Calculated properties

Within r²SCAN, Y-doped polar orthorhombic Hf0.5Zr0.5O2 (Pca2₁) with Y on 6.25% of cation sites and charge-compensating vacancies on 1.56% of O sites (epitaxially strained to the (001) plane of the polar phase at +2% biaxial strain, in its own lowest-energy orientation, single Hf15Zr15Y2O63 SQS) (remark: not checked against measurements) is found to have a shortest axis of the pseudocubic unit cell of 5.013 Å, a median of the three pseudocubic lattice parameters of 5.168 Å and a largest of the three pseudocubic cell lengths of 5.384 Å.
gaseous SiEt3Cl (name: chlorotriethylsilane) was studied in ωB97X-D3(BJ), where its central atom–ligand distance d(Si–C) equals 1.866 Å, its internuclear separation R(Si–Cl) equals 2.081 Å, its smallest carbon–silicon–carbon angle equals 111 deg, its largest C–Si–C bond angle equals 112 deg, its smallest angle subtended at silicon by its carbon and chlorine neighbours equals 107 deg and its widest C–Si–Cl angle equals 108 deg.
one Ni atom adsorbed on a freestanding 1H-MoS2 monolayer bearing one upper-surface V_S, at 6% biaxial tension was studied in r2SCAN+rVV10 (remark: not checked against measurements; assumes that the spin changes freely), where its E_a for penetration of the sheet from above, from the landing site equals 0.70 eV and its penetration barrier from below, relative to the landing site equals 0.38 eV.
Within r2SCAN+rVV10, the etch step (*Si)2(*SiH)GeH + F2(g) → (*Si)(*SiH)GeHF + *SiF (F2 breaking the Ge-Si back bond) on Si0.5Ge0.5(100)-(2×1), with one H on each dimer atom (at a site where one Ge atom starts bonded to H at 1.54, Si at 2.40, Si at 2.41, Si at 2.44 Å, 1.22 nm² cell) (remark: one random arrangement of the alloy) is found to have a d_Ge-F (new bond, product) of 1.75 Å and a d_Si-F (new bond, product) of 1.62 Å.
Within rev-vdW-DF2, Rh(111) with adsorbed (CH3)3CNH2 is found to have a shortest adsorbate-to-substrate N–Rh bond distance of 2.16 Å, a d_max(C-C) within the adsorbate of 1.54 Å and a d(C–N) in the adsorbate of 1.51 Å.
An oxygen-site vacancy adjacent to an aluminum-for-titanium substitution in rutile TiO2 (#136) (charge +2, spin 1/2, about C1 symmetry, nucleus: O with 2 Ti at 1.86 to 2.12 Å and 1 Al at 1.89 Å, 2.58 Å from the atom with the most spin) was studied in r2SCAN on HSE06 geometries, where its Voronoi atomic spin population ρ equals 0.038 electrons.
A Hf atom (in C6H18HfN3; bonded to 3 N, and to 3 Al of the surface) of the adsorbed product of the step Hf(NMe2)4 → Hf(NMe2)3* + NMe2* on bare Al(111) surface (at a coverage of 0.91/nm²) was studied in r2SCAN ΔSCF on r2SCAN+rVV10 geometries (remark: not checked against measurements; the product may have lower forms; less sure for a transition metal in a compound), where its core-level Hf 4f7/2 binding-energy shift (relative to Hf bonded to 4 N in gaseous Hf(NMe2)4, after adding the adsorbate-free surface's work function) equals -0.77 eV, its initial-state part of the Hf 4f7/2 shift (relative to Hf bonded to 4 N in gaseous Hf(NMe2)4, after adding the adsorbate-free surface's work function) equals 1.76 eV and its final-state (screening) part of the Hf 4f7/2 shift (relative to Hf bonded to 4 N in gaseous Hf(NMe2)4, after adding the adsorbate-free surface's work function) equals -2.53 eV.
Heusler SnCuRh2 was studied in PBEsol + Boltzmann transport (remark: the same calculation in r2SCAN missed its lab check), where its electron mean free path λ at 295 K, from the ρλ product and the phonon-limited resistivity equals 28.4 nm and its current-weighted electron mean free path at 295 K equals 33.7 nm.